Computed values

According to HSE, a complex of O at the C position and As at the Si position in 4H-silicon carbide (4H polytype, charge +2, spin 1/2, on the hexagonal site of C and the quasi-cubic site of Si, about Cs symmetry, nucleus: C with 4 Si at 1.87 to 1.89 Å, 4.64 Å from the atom with the most spin) has a smallest-magnitude principal value of the ¹³C hyperfine tensor of 9.71 MHz, a middle principal component of the carbon-13 HFC tensor (ordered by magnitude) of 9.85 MHz, a principal ¹³C hyperfine coupling constant of largest magnitude of 16.9 MHz and a core-polarization contribution to the ¹³C isotropic hyperfine coupling constant of -2.34 MHz.